Calculated properties

Ga6P3Sb2As in C2, (1 0 0) surface, 6.1-Å-thick slab by PET-OMAD-S (machine-learned potential) => surface energy γ 0.62 J m-2
BaMg4La in F-43m, neutral lanthanum self-interstitial, 24-atom cell, chemical potentials of the pure elements by DFT (PBEsol) => formation energy 1.60 eV